First-principles data

An O atom (neighbours Zn at 1.92 Å (which has 4 O), Zn at 1.94 Å (4 O), Zn at 2.12 Å (4 O), In at 2.12 Å (5 O)) in a-InGaZnO$_4$ (cooling rate 3 K/ps) (quenched structure 4, no defects, broadening of 1 eV, energy axis shifted so the ZnO peak matches experiment) was studied in r²SCAN with a full core hole (remark: not checked against measurements; a learned potential made the glass), where its peak photoabsorption cross section in the single-peaked O K-edge spectrum equals 1.34 Mb.
Within r²SCAN with a full core hole, an O atom (neighbours In at 2.08 Å (which has 6 O), In at 2.12 Å (5 O), In at 2.17 Å (5 O)) in a-In–Ga–Zn–O with cation ratio In:Ga:Zn = 10:1:1 (quenched structure 4, no defects, broadening of 1 eV, energy axis shifted so the ZnO peak matches experiment) (remark: not checked against measurements; a learned potential made the glass) is found to have an absolute height of the 1st of 5 peaks in the oxygen K-edge absorption spectrum of 1.10 Mb, a maximum cross-section σ$_{max}$ of O K-edge absorption peak 2 of 5 of 0.58 Mb, an oxygen K-edge X-ray absorption cross section at peak 3 of 5 of 0.59 Mb, a σ$_{peak}$ (O K-edge, peak 4 of 5) of 0.56 Mb and a σ$_{peak}$ (O K-edge, peak 5 of 5) of 0.47 Mb.
An O atom (neighbours Ga at 1.98 Å (which has 5 O), Zn at 1.99 Å (4 O), In at 2.08 Å (5 O), In at 2.20 Å (6 O)) in a-In–Ga–Zn–O with cation ratio In:Ga:Zn = 3:1:1 (quenched structure 1, no defects, broadening of 1 eV, energy axis shifted so the ZnO peak matches experiment) was studied in LAK with a full core hole on r²SCAN geometries (remark: not checked against measurements; a learned potential made the glass), where its absolute height of the 1st of 3 peaks in the oxygen K-edge absorption spectrum equals 0.91 Mb, its maximum cross-section σ$_{max}$ of O K-edge absorption peak 2 of 3 equals 0.81 Mb and its oxygen K-edge X-ray absorption cross section at peak 3 of 3 equals 0.41 Mb.
Within LAK with a full core hole on r²SCAN geometries, an O atom (neighbours Zn at 1.93 Å (which has 4 O), Zn at 1.94 Å (4 O), In at 2.01 Å (5 O), Zn at 2.16 Å (5 O)) in a-In–Ga–Zn–O with cation ratio In:Ga:Zn = 4:1:1 (quenched structure 1, no defects, broadening of 1 eV, energy axis shifted so the ZnO peak matches experiment) (remark: not checked against measurements; a learned potential made the glass) is found to have an absolute height of the 1st of 4 peaks in the oxygen K-edge absorption spectrum of 0.96 Mb, a maximum cross-section σ$_{max}$ of O K-edge absorption peak 2 of 4 of 0.73 Mb, an oxygen K-edge X-ray absorption cross section at peak 3 of 4 of 0.68 Mb and a σ$_{peak}$ (O K-edge, peak 4 of 4) of 0.48 Mb.
Within LAK with a full core hole on r²SCAN geometries, the mean spectrum of 8 random O atoms in a-In–Ga–Zn–O with cation ratio In:Ga:Zn = 2:1:1 (quenched structure 4, no defects, broadening of 1 eV, energy axis shifted so the ZnO peak matches experiment) (remark: not checked against measurements; a learned potential made the glass) is found to have an absolute height of the 1st of 2 peaks in the oxygen K-edge absorption spectrum of 0.86 Mb and a maximum cross-section σ$_{max}$ of O K-edge absorption peak 2 of 2 of 0.69 Mb.
An O atom (neighbours In at 2.17 Å (which has 5 O), In at 2.22 Å (5 O), In at 2.28 Å (4 O), In at 2.32 Å (6 O); 3.64 Å from the defect) at an O vacancy (charge 0; the missing O was bonded to 3 In; nearest metals In at 1.5 Å, In at 1.8 Å, In at 3.0 Å, In at 3.6 Å and In at 3.7 Å) in amorphous In2O3 (1 eV broadening, energy scale calibrated to ZnO's measured peak) was studied in LAK with a full core hole on r²SCAN geometries (remark: not checked against measurements; a learned potential made the glass), where its absolute height of the 1st of 2 peaks in the oxygen K-edge absorption spectrum equals 1.12 Mb and its maximum cross-section σ$_{max}$ of O K-edge absorption peak 2 of 2 equals 0.76 Mb.
An O atom (neighbours In at 2.02 Å (which has 4 O), In at 2.04 Å (5 O), In at 2.27 Å (6 O)) in amorphous In-Zn oxide (In:Zn = 1:1) (defect-free, quenched sample 2, 1 eV broadening, energy scale calibrated to ZnO's measured peak) was studied in r²SCAN with a full core hole (remark: not checked against measurements; a learned potential made the glass), where its absolute height of the 1st of 4 peaks in the oxygen K-edge absorption spectrum equals 0.81 Mb, its maximum cross-section σ$_{max}$ of O K-edge absorption peak 2 of 4 equals 0.63 Mb, its oxygen K-edge X-ray absorption cross section at peak 3 of 4 equals 0.72 Mb and its σ$_{peak}$ (O K-edge, peak 4 of 4) equals 0.39 Mb.
An O atom (neighbours Ga at 1.89 Å (which has 4 O), Ga at 1.89 Å (4 O), Ga at 1.98 Å (5 O)) in a-In–Ga–Zn–O with cation ratio In:Ga:Zn = 1:2:1 (quenched structure 3, no defects, broadening of 1 eV, energy axis shifted so the ZnO peak matches experiment) was studied in r²SCAN with half a core hole (remark: not checked against measurements; a learned potential made the glass), where its absolute height of the 1st of 3 peaks in the oxygen K-edge absorption spectrum equals 1.23 Mb, its maximum cross-section σ$_{max}$ of O K-edge absorption peak 2 of 3 equals 1.27 Mb and its oxygen K-edge X-ray absorption cross section at peak 3 of 3 equals 0.61 Mb.
An O atom (neighbours Zn at 1.96 Å (which has 4 O), Zn at 1.98 Å (4 O), Zn at 2.02 Å (4 O), Zn at 2.07 Å (5 O)) in a-In–Ga–Zn–O with cation ratio In:Ga:Zn = 1:1:4 (quenched structure 4, no defects, broadening of 1 eV, energy axis shifted so the ZnO peak matches experiment) was studied in LAK with a full core hole on r²SCAN geometries (remark: not checked against measurements; a learned potential made the glass), where its absolute height of the 1st of 3 peaks in the oxygen K-edge absorption spectrum equals 1.02 Mb, its maximum cross-section σ$_{max}$ of O K-edge absorption peak 2 of 3 equals 0.78 Mb and its oxygen K-edge X-ray absorption cross section at peak 3 of 3 equals 0.37 Mb.
An O atom (neighbours Ga at 1.85 Å (which has 4 O), In at 2.19 Å (6 O), In at 2.28 Å (6 O), In at 2.36 Å (6 O)) in a-In–Ga–Zn–O with cation ratio In:Ga:Zn = 3:1:2 (quenched structure 3, no defects, broadening of 1 eV, energy axis shifted so the ZnO peak matches experiment) was studied in r²SCAN with a full core hole (remark: not checked against measurements; a learned potential made the glass), where its absolute height of the 1st of 3 peaks in the oxygen K-edge absorption spectrum equals 1.24 Mb, its maximum cross-section σ$_{max}$ of O K-edge absorption peak 2 of 3 equals 0.69 Mb and its oxygen K-edge X-ray absorption cross section at peak 3 of 3 equals 0.76 Mb.
An O atom (neighbours In at 2.13 Å (which has 6 O), In at 2.16 Å (6 O), In at 2.16 Å (6 O), In at 2.18 Å (6 O)) in amorphous In-Ga oxide (In:Ga = 3:1) (defect-free, quenched sample 1, 1 eV broadening, energy scale calibrated to ZnO's measured peak) was studied in LAK with a full core hole on r²SCAN geometries (remark: not checked against measurements; a learned potential made the glass), where its absolute height of the 1st of 2 peaks in the oxygen K-edge absorption spectrum equals 1.23 Mb and its maximum cross-section σ$_{max}$ of O K-edge absorption peak 2 of 2 equals 0.94 Mb.
An O atom (neighbours Zn at 1.91 Å (which has 3 O), Ga at 1.93 Å (4 O), Zn at 1.99 Å (4 O), Zn at 2.17 Å (4 O); 2.67 Å from the defect) at an O vacancy (charge 0; the missing O was bonded to 1 Ga and 3 Zn; nearest metals Zn at 1.5 Å, Ga at 1.5 Å, Zn at 2.0 Å, Zn at 2.3 Å and Zn at 3.4 Å) in amorphous In-Ga-Zn oxide (In:Ga:Zn = 1:3:6) (1 eV broadening, energy scale calibrated to ZnO's measured peak) was studied in LAK with a full core hole on r²SCAN geometries (remark: not checked against measurements; a learned potential made the glass), where its absolute height of the 1st of 3 peaks in the oxygen K-edge absorption spectrum equals 0.93 Mb, its maximum cross-section σ$_{max}$ of O K-edge absorption peak 2 of 3 equals 0.82 Mb and its oxygen K-edge X-ray absorption cross section at peak 3 of 3 equals 0.62 Mb.
Within r²SCAN with half a core hole, the mean spectrum of 8 random O atoms in amorphous In-Ga-Zn oxide (In:Ga:Zn = 1:3:2) (defect-free, quenched sample 4, 1 eV broadening, energy scale calibrated to ZnO's measured peak) (remark: not checked against measurements; a learned potential made the glass) is found to have a peak photoabsorption cross section in the single-peaked O K-edge spectrum of 1.16 Mb.
An O atom (neighbours Ga at 1.97 Å (which has 4 O), Ga at 2.00 Å (5 O), Ga at 2.03 Å (5 O), Ga at 2.24 Å (5 O)) in Ga$_2$O$_3$ in the amorphous state (quenched structure 2, no defects, broadening of 1 eV, energy axis shifted so the ZnO peak matches experiment) was studied in r²SCAN with half a core hole (remark: not checked against measurements; a learned potential made the glass), where its absolute height of the 1st of 3 peaks in the oxygen K-edge absorption spectrum equals 1.55 Mb, its maximum cross-section σ$_{max}$ of O K-edge absorption peak 2 of 3 equals 0.78 Mb and its oxygen K-edge X-ray absorption cross section at peak 3 of 3 equals 0.99 Mb.
An O atom (neighbours Ga at 1.85 Å (which has 4 O), Ga at 1.91 Å (4 O), Ga at 1.91 Å (4 O)) in indium gallium oxide (amorphous, 1 In per 1 Ga) (quenched structure 2, no defects, broadening of 1 eV, energy axis shifted so the ZnO peak matches experiment) was studied in LAK with a full core hole on r²SCAN geometries (remark: not checked against measurements; a learned potential made the glass), where its absolute height of the 1st of 3 peaks in the oxygen K-edge absorption spectrum equals 1.47 Mb, its maximum cross-section σ$_{max}$ of O K-edge absorption peak 2 of 3 equals 0.48 Mb and its oxygen K-edge X-ray absorption cross section at peak 3 of 3 equals 0.39 Mb.
An O atom (neighbours Ga at 1.87 Å (which has 4 O), Zn at 2.01 Å (4 O), Ga at 2.15 Å (5 O), In at 2.22 Å (5 O)) in a-In–Ga–Zn–O with cation ratio In:Ga:Zn = 1:1:2 (quenched structure 3, no defects, broadening of 1 eV, energy axis shifted so the ZnO peak matches experiment) was studied in r²SCAN with a full core hole (remark: not checked against measurements; a learned potential made the glass), where its absolute height of the 1st of 3 peaks in the oxygen K-edge absorption spectrum equals 1.02 Mb, its maximum cross-section σ$_{max}$ of O K-edge absorption peak 2 of 3 equals 1.01 Mb and its oxygen K-edge X-ray absorption cross section at peak 3 of 3 equals 1.01 Mb.
An O atom (of a hydroxyl; neighbours Zn at 2.02 Å (which has 4 O), In at 2.23 Å (6 O), In at 2.50 Å (6 O); H at 0.993 Å; 0.99 Å from the defect) at interstitial H (charge +1; as a hydroxyl; nearest metals Zn at 2.1 Å, Zn at 2.4 Å, In at 2.6 Å, In at 2.7 Å and Zn at 2.7 Å) in indium zinc oxide (amorphous, 1 In per 3 Zn) (broadened by 1 eV, energy scale aligned to the experimental peak of ZnO) was studied in r²SCAN with half a core hole (remark: not checked against measurements; a learned potential made the glass; includes a lasting rearrangement of the glass), where its absolute height of the 1st of 3 peaks in the oxygen K-edge absorption spectrum equals 0.74 Mb, its maximum cross-section σ$_{max}$ of O K-edge absorption peak 2 of 3 equals 1.21 Mb and its oxygen K-edge X-ray absorption cross section at peak 3 of 3 equals 0.80 Mb.
An O atom (neighbours Zn at 2.12 Å (which has 4 O), In at 2.13 Å (5 O), In at 2.16 Å (5 O), Zn at 2.17 Å (5 O); 2.27 Å from the defect) at an O vacancy (charge +2; the missing O was bonded to 1 In and 3 Zn; nearest metals Zn at 2.0 Å, In at 2.3 Å, Zn at 2.4 Å, Zn at 2.5 Å and In at 3.6 Å) in amorphous In-Ga-Zn oxide (In:Ga:Zn = 5:1:6) (1 eV broadening, energy scale calibrated to ZnO's measured peak) was studied in LAK with a full core hole on r²SCAN geometries (remark: not checked against measurements; a learned potential made the glass), where its absolute height of the 1st of 6 peaks in the oxygen K-edge absorption spectrum equals 0.85 Mb, its maximum cross-section σ$_{max}$ of O K-edge absorption peak 2 of 6 equals 0.87 Mb, its oxygen K-edge X-ray absorption cross section at peak 3 of 6 equals 0.78 Mb, its σ$_{peak}$ (O K-edge, peak 4 of 6) equals 0.59 Mb, its σ$_{peak}$ (O K-edge, peak 5 of 6) equals 0.39 Mb and its σ$_{peak}$ (O K-edge, peak 6 of 6) equals 0.38 Mb.
Within r²SCAN with half a core hole, an O atom (neighbours Zn at 2.06 Å (which has 4 O), In at 2.14 Å (6 O), In at 2.15 Å (6 O), In at 2.20 Å (5 O)) in a-In–Ga–Zn–O with cation ratio In:Ga:Zn = 4:2:3 (quenched structure 1, no defects, broadening of 1 eV, energy axis shifted so the ZnO peak matches experiment) (remark: not checked against measurements; a learned potential made the glass) is found to have an absolute height of the 1st of 5 peaks in the oxygen K-edge absorption spectrum of 1.21 Mb, a maximum cross-section σ$_{max}$ of O K-edge absorption peak 2 of 5 of 0.86 Mb, an oxygen K-edge X-ray absorption cross section at peak 3 of 5 of 0.97 Mb, a σ$_{peak}$ (O K-edge, peak 4 of 5) of 0.64 Mb and a σ$_{peak}$ (O K-edge, peak 5 of 5) of 0.55 Mb.